{"formula": "isolated neutral Ag–Cs atom pair", "case": "zero of energy at infinitely separated atoms, lowest electronic state obtained", "xc": "scalar-relativistic r2SCAN", "remark": "not checked against measurements", "V(r = 0.35 Å) [eV]": 9400.6, "V(r = 0.4 Å) [eV]": 6548.0, "V(r = 0.45 Å) [eV]": 4742.2, "V(r = 0.5 Å) [eV]": 3511.5, "V(r = 0.6 Å) [eV]": 1980.2, "V(r = 0.7 Å) [eV]": 1155.4}
{"formula": "wurtzite cadmium(II) sulfide", "sg": "P63mc", "case": "copper dopant on a cadmium site", "xc": "DD-RSH-CAM", "remark": "this charge state isn't settled", "distance between Cu and its nearest neighbor S in the +2 charge state [Å]": 2.28, "Cu off-site displacement, q = +2 [Å]": 0.33, "distance between Cu and its nearest neighbor S in the 0 charge state [Å]": 2.35, "Cu off-site displacement, q = 0 [Å]": 0.03, "distance between Cu and its nearest neighbor S in the -1 charge state [Å]": 2.37, "Cu off-site displacement, q = -1 [Å]": 0.03}
{"formula": "2H-aluminium nitride", "case": "oxygen interstitial", "xc": "DD-RSH-CAM", "remark": "a lower state may be missing; this method missed its lab check", "(+1/0) defect level above the top of the valence band [eV]": 1.82, "(+1/0) defect level below the bottom of the conduction band [eV]": 4.57, "(0/−2) defect level above the top of the valence band [eV]": 3.93, "(0/−2) defect level below the bottom of the conduction band [eV]": 2.47}
{"formula": "gas-phase dissociative electron attachment e⁻ + HfMeCl2 → HfCl2⁻ + CH3", "xc": "PBE0-D3(BJ)//ωB97X-D3(BJ)", "remark": "not checked against measurements", "thermochemical reaction threshold ΔE(0 K) [eV]": 1.91}
{"formula": "gaseous InH3(SMe2)", "case": "name: (dimethyl sulfide)trihydridoindium", "xc": "ωB97M-V//ωB97X-D3(BJ)", "weight of H-centered 1s orbitals in the vertical-ionization hole orbital [%]": 64, "weight of In-centered 5p orbitals in the vertical-ionization hole orbital [%]": 26, "√⟨r²⟩ of the orbital emptied upon vertical ionization [Å]": 1.9}
{"formula": "Sr2PbGe2", "sg": "Cmmm", "case": "r2SCAN-relaxed structure, a < c < b", "xc": "r2SCAN + Boltzmann transport with a constant mean free path", "remark": "this method missed its lab check", "295 K Hall concentration (unsigned, from the mean Hall coefficient) [×10²² cm⁻³]": 1.88, "ratio of Hall mobility to mean free path (in nm) at 295 K [cm²/Vs]": 1.40}
{"formula": "O-precovered Ru(0001) (13.8 O per nm²) with adsorbed C2", "case": "slab cell with a surface area of 1.02 nm²", "xc": "rev-vdW-DF2", "d_min(C–Ru), adsorbate C to surface Ru [Å]": 2.00, "C–C bond length in the adsorbate [Å]": 1.33}
{"formula": "SiIN(C(CH3)(NCH3))(CH3) adsorbed on Si-terminated NiSi2(111)", "xc": "rev-vdW-DF2", "d_min(N–Si), adsorbate N to surface Si [Å]": 1.90, "d_min(Si–Ni), adsorbate Si to surface Ni [Å]": 2.24, "minimum Si-Si bond length between adsorbate and surface [Å]": 2.28, "longest C-N bond length in the adsorbate [Å]": 1.47, "C–C bond length in the adsorbate [Å]": 1.50, "d_N–Si of the adsorbed species [Å]": 1.82}
{"formula": "bare TiN(100) slab", "case": "reaction [C2HN3]H* + RuO4 → [C2HN3]ORuO2(OH)* at a full inhibitor layer of 1,2,4-triazole (bound by triazole → C2H2N3* + ½ H2; 5.6 per nm²), in-plane cell area 1.78 nm²", "xc": "optB88-vdW//r2SCAN+rVV10", "remark": "not checked against measurements", "transition-state energy relative to the separated reactants [eV]": 1.01, "reaction barrier from the adsorbed state [eV]": 1.55, "reaction energy before product desorption, relative to the separated reactants [eV]": -1.62}
{"formula": "gaseous Zr(CF3)(OMe)3⁻", "case": "doublet, anion of: trimethoxo(trifluoromethyl)zirconium", "xc": "ωB97X-D3(BJ)", "E_ZPE [eV]": 3.676}
{"formula": "the aqueous cleavage of the Ga-As bond of Ga(OH)2(H2O)-AsH2 (a cluster model of GaAs) by HCl", "case": "3 further explicit waters, etchant at 1 mol/L, its parts already together, direct path with no adduct", "xc": "r2SCAN-D4/SMD//B3LYP-D4", "remark": "this method missed its lab check; the change with temperature is unreliable; a lower path may exist; the metal has fewer neighbors than in many solids, so may react far more easily than its film; the metal may hold too few waters; ωB97M-V's barriers on metals are below measured ones", "log₁₀(k_TST/s⁻¹) per bond (80 °C, [preassociated etchant] = 1 M)": 1.6}
{"formula": "antipolar Pbca polymorph of HfO2 co-substituted with aluminum (6.25% of metal sites) and yttrium (6.25% of metal sites) and compensated by oxygen vacancies (3.12% of oxygen sites)", "case": "stress-free, Hf28Al2Y2O62 SQS supercell, one configuration", "xc": "r2SCAN+rVV10", "Q_Bader(Al), mean [e]": 2.60, "Q_Bader(Hf), mean [e]": 2.72, "Q_Bader(Y), mean [e]": 2.25, "Q_Bader(O), mean [e]": -1.39}
{"formula": "IGZO", "sg": "R3m", "case": "oxygen monovacancy (V_O), ordered model, O site with 3 Ga and 1 Zn neighbors, q = 0", "xc": "HSE06", "remark": "its small supercell probably lowers the symmetry; a lower structure may have been missed; this charge state may not be the stable one", "vacancy–Ga distance (3 nearest Ga atoms) [Å]": 1.81, "minimum vacancy-to-zinc distance d_min [Å]": 2.62}
{"formula": "non-crystalline In–Ga–Zn oxide with [In]:[Ga]:[Zn] = 2:1:3", "case": "In atom (neighbours O at 2.09, 2.20, 2.24, 2.27 and 2.31 Å; nearest metal Zn at 2.96 Å; 1.83 Å from the defect) at an O vacancy holding one H (charge 0; as H on metal; the missing O was bonded to 2 In, 1 Ga and 1 Zn; nearest metals In at 1.7 Å, In at 1.8 Å, Ga at 2.5 Å, Zn at 2.6 Å and Zn at 3.2 Å)", "xc": "LAK on r2SCAN geometries", "remark": "a learned potential made the glass; this form is never the stable one in HSE06", "l = 0 component of the spin population in the atom's PAW augmentation sphere [electrons]": 0.051, "on-site p spin magnetisation within the PAW radius [electrons]": 0.054, "nd↑ − nd↓ in the atom's PAW sphere [electrons]": 0.015}
{"formula": "NH2 adsorbed on fluorinated bixbyite Y2O3(111) with 3.1 bridging F per nm²", "case": "associative (non-dissociative) adsorption at 0.52 nm⁻²", "xc": "ωB97M-V//r2SCAN+rVV10", "remark": "not checked against measurements", "binding energy to the surface (negative if bound) [eV]": -0.75}
{"formula": "native oxide of molybdenum, modeled as amorphous MoO3 with 4.1 OH per nm²", "case": "inhibitor layer of ethanol (bound by EtOH + OH* → C2H5O* + H2O), in-plane cell area 1.46 nm²", "xc": "r2SCAN+rVV10", "remark": "this method missed its lab check on layers' densities and losses; one patch of a glass that a learned potential made", "saturation density of molecules, until sites are exhausted or further molecules bind over 0.6 eV more weakly than the first [molecules per nm²]": 3.4}
{"formula": "the gas-phase dissociative electron attachment e⁻ + AlMe2(nPr) → AlMe(nPr)⁻ + CH3", "xc": "PBE0-D3(BJ)//ωB97X-D3(BJ)", "remark": "not checked against measurements", "thermochemical reaction threshold ΔE(0 K) [eV]": 2.53}
{"formula": "O3 on clean Ni(111)", "case": "associative (non-dissociative) adsorption at 1.20 nm⁻²", "xc": "r2SCAN+rVV10", "remark": "a lower site may have been missed; at best metastable, as a reacted form is lower in r2SCAN+rVV10", "d_min(O_ads-Ni_surf) [Å]": 1.89, "largest change in O-O bond length on adsorption [Å]": 0.206}
{"formula": "Ti(NMe2)4 adsorbed on β-Si3N4(0001) with 6.0 OH and 6.0 NH per nm²", "case": "associative (non-dissociative) adsorption at 0.67 nm⁻²", "xc": "r2SCAN+rVV10", "remark": "the surface is metastable, as it has a lower form; at best metastable, as a reacted form is lower in r2SCAN+rVV10", "smallest H-acceptor separation among surface-donated O-H···N hydrogen bonds [Å]": 1.58, "largest adsorption-induced change in Ti-N bond length [Å]": 0.083, "largest adsorption-induced change in C-N bond length [Å]": 0.021, "largest adsorption-induced change in C-H bond length [Å]": -0.010}
{"formula": "iridium", "sg": "Fm-3m", "case": "close-packed ledge of type A, with a fourfold microfacet, on (111)-oriented surfaces, single-layer height, without reconstruction", "xc": "PBEsol", "remark": "the same calculation in r2SCAN+rVV10 missed its lab check", "step energy per unit length relative to that of the close-packed B step (triangular microfacet), as a ratio": 1.13, "line energy of an isolated step (extrapolated from terraces 6.3 to 13.3 Å wide) [meV/Å]": 264.3}
{"formula": "gas-phase electron-impact dissociative ionization e + InH3(NH3) → InH2(NH3)⁺ + H + 2e", "xc": "r2SCAN-D4//ωB97X-D3(BJ)", "remark": "not checked against measurements", "thermochemical reaction threshold ΔE(0 K) [eV]": 8.76}
{"formula": "displacement of 2 H2O from aqueous [La(H2O)9]³⁺ by one NH2OH to form [La(NH2OH)(H2O)7]³⁺", "case": "ligand, in any protonation state: hydroxylamine", "xc": "r2SCAN-D4/SMD//B3LYP-D4 with 12 explicit outer waters", "remark": "the same calculation in ωB97M-V/SMD missed its lab check; the method's mean absolute error on like measurements is 1.9 log units", "log K for binding at 25 °C": 2.7}
{"formula": "5-layer stack of WS2 in AbA BcB CbC AcA CaC stacking", "case": "site letters run upward through the stack, cations lowercase and anions uppercase", "xc": "rev-vdW-DF2", "remark": "not checked against measurements", "lattice constant (fixed at the monolayer value) [Å]": 3.170, "interlayer binding energy Eb per interface [meV/Å^2]": 22.71, "electrostatic potential offset between vacuum plateaus (top minus bottom) [mV]": 0.1, "out-of-plane 2D polarization (positive upward) [pC/m]": 0.001}
{"formula": "Mg_Al–Hf_Al defect pair at the (11-20) 180° domain wall in wurtzite AlN", "case": "armchair IDB, pair at (0.333, 0.667, 0) and (-0.333, 0.333, -0.5) of nonpolar parent cell, total charge 0, DW area 107 Å²/pair", "xc": "r2SCAN+rVV10", "remark": "not checked against measurements", "energy of attraction between the defect and the domain wall (negative if they repel) [eV]": 0.019, "magnitude of the defect energy difference between the two domains [eV]": 0.064}